Calculated properties

We ran DFT (PBE) on a (100)-oriented surface of GaAlS₃ (gallium aluminum sulfide) [C2/m] (22.7 Å thick film) and found that its ionization potential (IP) is 6.04 eV. When the (110) surface of cubic BAs [F-43m] (8.5 Å film) is calculated with r2SCAN meta-GGA, the ionization potential (IP) is 5.40 eV. We ran HSE06 hybrid DFT on a Pb3 S1 Se1 Te1(100) slab [I4mm] (8.7 Å thick film) and found that its ionization potential (IP) is 4.95 eV. When a M'-type yttrium orthotantalate(010) slab (16.3 Å thick film) is calculated with BLYP, the ionization potential (IP) is 7.23 eV.